DFT results

TiF4 adsorbed on bare Ge(100), with buckled dimers (p(2×2)), coverage 0.78 per nm², intact by r2SCAN+rVV10 => shortest bond from adsorbate Ti to surface Ge 2.78 Å, shortest bond from adsorbate F to surface Ge 2.05 Å, largest change in Ti-F bond length on adsorption 0.199 Å